{"formula": "InGaZnO4 (amorphous, quench rate = 270 K/ps)", "case": "H atom (neighbours Zn at 1.70 Å (which has 4 O); nearest O at 2.33 and 2.37 Å) with the most spin in its sphere at interstitial H (charge 0; as H on metal; nearest metals Zn at 1.7 Å, Ga at 2.4 Å, Zn at 2.5 Å, Ga at 2.8 Å and In at 3.0 Å)", "xc": "r²SCAN", "remark": "a learned potential made the glass; the structure isn't a minimum in HSE06; this form is never the stable one in HSE06", "l = 0 component of the spin population in the atom's PAW augmentation sphere [electrons]": 0.235}
{"formula": "amorphous InGaZnO_x (In/Ga/Zn molar ratio 2/1/2)", "case": "Ga atom (neighbours O at 1.83, 1.87, 1.90 and 2.07 Å; nearest metal Zn at 2.88 Å; 1.73 Å from the defect) at an O vacancy (charge +1; the missing O was bonded to 1 In, 1 Ga and 1 Zn; nearest metals Ga at 1.7 Å, Zn at 1.9 Å, In at 2.1 Å, Zn at 3.3 Å and In at 3.4 Å)", "xc": "HSE06 on r²SCAN geometries", "remark": "a learned potential made the glass; this form is never the stable one in HSE06", "l = 0 component of the spin population in the atom's PAW augmentation sphere [electrons]": 0.033, "n_p↑ − n_p↓ within the atomic PAW sphere [electrons]": 0.042, "d-projected spin population within the atomic PAW sphere [electrons]": 0.011}